P21/c monoclinic phase of Hf0.5Zr0.5O2 with Sr dopants at 3.12% of cation sites and charge-neutralizing O vacancies at 1.56% of sites, clamped to the polar phase's (111) plane at +2% biaxial strain, in its own lowest orientation, one quasi-random Zr16Hf15SrO63 cell
functional: r2SCAN+rVV10
effective coordination number of Sr: 5.8
mean bond length of Sr: 2.415 Å
effective coordination number of Hf: 6.6
mean bond length of Hf: 2.123 Å
effective coordination number of Zr: 6.6
mean bond length of Zr: 2.136 Å

tetragonal (P42/nmc) ZrO2 with Sr on 3.12% of the cation sites and compensating vacancies on 1.56% of the O sites, clamped to the polar phase's (001) plane at 0% biaxial strain, in its own lowest orientation, one quasi-random Zr31SrO63 cell
functional: r2SCAN+rVV10
effective coordination number of Sr: 6.8
mean bond length of Sr: 2.446 Å
effective coordination number of Zr: 6.4
mean bond length of Zr: 2.144 Å
effective coordination number of O: 3.2
mean bond length of O: 2.147 Å